TASK on r2SCAN+rVV10 geometries gives 2H-MoSe2 (P63/mmc) with Nb on 3.12% of the Mo sites (5.0×10²⁰ cm⁻³) (bulk layered crystal, periodic array of neutral dopants, at the undoped r2SCAN+rVV10 lattice, no spin-orbit coupling) (remark: not checked against measurements) an energy of the conduction valley at 0.25 of the way from K to H relative to the band edge (undoped host) of 0.033 eV, a change on doping in the energy of the conduction valley at 0.25 of the way from K to H relative to the band edge of 0.006 eV, a depth of the valence valley at K below the valence band edge (undoped host) of 0.330 eV and a change on doping in the depth of the valence valley at K below the valence band edge of -0.058 eV.
In experiments on Pb (Fm-3m), the electron–phonon coupling constant is 1.6. RPBE predicts that fcc lead (remark: not checked against measurements; the lattice has imaginary phonons at 295 K in one or more functionals) has an electron-phonon mass enhancement parameter λ of 1.25, a transport EPC constant λ_tr of 1.07 and an ω_log of 4.94 meV.
ωB97M(2)//PBE0-D3(BJ) predicts that the gas-phase reaction Zr(iPr)4 → ZrH(iPr)3 + propene (remark: not checked against measurements) has an enthalpy of reaction at 298 K of 99.2 kJ mol⁻¹.
DFT (PBEsol) gives the band of the Si-H stretch of SiH bonded to three Si (one mode per cell) at the reacting site after the step PH3(g) → PH2* + H* (at two neighbouring top atoms (bare Si and bare Si)) on Si(111) covered with hydrogen except at the reacting site (in-plane cell area of 1.2 nm²) (remark: not checked against measurements; the product may have lower forms) an absolute IR intensity A per cell (E-field perpendicular to the surface) of 7.8 km/mol.
r2SCAN+rVV10 predicts that tetragonal (P42/nmc) Hf0.5Zr0.5O2 doped with 6.25 at.% Ti (cation basis) (0% biaxial strain relative to the polar phase's (001) plane, lowest-energy orientation for this phase, one Hf15Zr15Ti2O64 SQS cell) has an effective coordination number of titanium of 4.6, a mean bond length of titanium atoms of 1.906 Å, an effective coordination number of hafnium of 6.2, a mean bond length of hafnium atoms of 2.117 Å, an effective coordination number of zirconium of 6.5 and a mean bond length of zirconium atoms of 2.144 Å.
r2SCAN ΔSCF on r2SCAN+rVV10 geometries predicts that a surface Ni atom (bonded to 9 Ni; level with the surface's top heavy atom; one of 16 alike) of adsorbate-free Ni(111) (remark: its calibration, in a metal, may not carry over; about the mean of a spin-split line) has a Ni 2p3/2 binding energy (referenced to the Fermi level, calibrated to one measured line) of 851.83 eV.
transition-state theory on r2SCAN+rVV10 predicts that the reaction RuO4 → RuO4* (with its Ru=O added across a bond of the surface's Si, which opens) on a-Si3N4 (F: 4.3 nm⁻², NH: 4.3 nm⁻²) (supercell area 1.16 nm², p_gas = 10 Pa) (remark: this method missed its lab check on sticking probabilities; its edge-sharing tetrahedra may be unusually reactive; one patch of a glass that a learned potential made; the slab has a lower form; with estimated vibrations) has a log10 of the frequency factor for reaction of the adsorbed molecule in s⁻¹ at 250 °C of 11.1 and a log10(k/s⁻¹) from the adsorbed state at 250 °C of 1.2.
rev-vdW-DF2 gives single Bi atom on freestanding pristine monolayer 1H-TaS2 (at the relaxed adatom position) an atoms-in-molecules (AIM) charge on Bi of 0.96 e, a Hirshfeld spin population of Bi, N↑ − N↓ of 0.00 Bohr magnetons, a net spin moment of 0 Bohr magnetons, a minimum Bi–S separation of 2.62 Å and a minimum Bi–Ta separation of 3.12 Å.
ωB97M-V//ωB97X-D3(BJ) gives the gas-phase dissociation IrCp(N2)⁺ → IrCp + N2⁺ (remark: not checked against measurements) an E_diss at 0 K of 10.76 eV.
HSE06 on r2SCAN geometries predicts that an O atom (of a hydroxyl; neighbours Ga at 2.01 Å (which has 4 O), Zn at 2.07 Å (4 O), In at 2.27 Å (5 O); H at 1.013 Å; 1.01 Å from the defect) at interstitial H (charge +1; as a hydroxyl; nearest metals Ga at 2.4 Å, In at 2.6 Å, In at 2.6 Å, Zn at 2.7 Å and Zn at 2.9 Å) in amorphous In-Ga-Zn oxide (In:Ga:Zn = 1:3:6) (remark: such values missed their lab check; a learned potential made the glass; the sign means little, as η is near 1) has a ¹⁷O C_Q of 3.86 MHz and a quadrupole asymmetry parameter η of 0.94.
ωB97M-V//ωB97X-D3(BJ) gives gaseous SiH3(NCO) (name: (isocyanato)silane) (remark: not checked against measurements; the ion is at best metastable) an adiabatic electron affinity of -0.39 eV and a negative-ion vertical detachment energy of 1.37 eV.
rev-vdW-DF2//r2SCAN+rVV10 predicts that the etch step (*O)2(*S)SiF + HF(g) + HF(g) → (*O)(*S)SiF2 + *OH + HF(g) (HF breaking the Si-O back bond, with a second HF as the proton's relay; S in place of one of the site's O neighbours) on hydroxylated (101) surface of α-cristobalite SiO2 with 4.9 single silanol groups nm⁻² (surface area of 1.63 nm² per cell) (remark: not checked against measurements) has a ΔE_co-ads of the two molecules prior to reaction (negative means binding) of -1.24 eV, an E_rxn, isolated reactants to isolated products of 0.19 eV, a minimum ΔE_rxn over the sites sampled (separated reactants → separated products) of -0.26 eV and a final-state energy before desorption, relative to the separated reactants of -0.40 eV.